Calculated properties

| Formula | System | Theory | Remark | Result |
|---|---|---|---|---|
| OH⁻ attack with Si–N bond breaking at the Si(OH)2-NH site of a Si(OH)2NH(SiH2NH) ring cluster representing silicon nitride in aqueous medium | microsolvated by 3 extra waters, 1 mol/L etchant, associative route | DLPNO-CCSD(T)/CBS//B3LYP-D4 plus ωB97M-V/SMD solvation | this method missed its lab check | Gibbs energy of the reactant complex relative to the separated reactants (25 °C) -2.3 kJ/mol; Gibbs energy of the first transition state relative to the separated reactants (Si-O forms, 25 °C) 45.4 kJ/mol; Gibbs energy of the intermediate relative to the separated reactants (adduct, 25 °C) -5.9 kJ/mol; Gibbs energy of the product complex relative to the separated reactants (25 °C) -107.7 kJ/mol |
| reaction CH2=NH(g) → H2CN(g) + H(g) | parent molecule: methanimine | CCSD(T)//ωB97X-D3(BJ) | not checked against measurements | bond dissociation energy at 0 K 3.71 eV |
| a-Ga2O3 | Ga atom (neighbours O at 1.85, 1.87 and 1.89 Å; nearest metal Ga at 2.86 Å; 1.81 Å from the defect) with the most spin in its sphere at an O vacancy holding one H (charge 0; as H on metal; the missing O was bonded to 3 Ga; nearest metals Ga at 1.7 Å, Ga at 1.8 Å, Ga at 2.1 Å, Ga at 3.4 Å and Ga at 3.4 Å) | HSE06 on r²SCAN geometries | a learned potential made the glass; this form is never the stable one in HSE06 | net s spin on the atom (in its PAW sphere) 0.130 electrons; net p spin on the atom (in its PAW sphere) 0.117 electrons; net d spin on the atom (in its PAW sphere) 0.006 electrons |
| the gas-phase dissociation MgBr2 → MgBr + Br | - | PBE0-D3(BJ)//ωB97X-D3(BJ) | not checked against measurements | bond dissociation energy at 0 K 4.00 eV |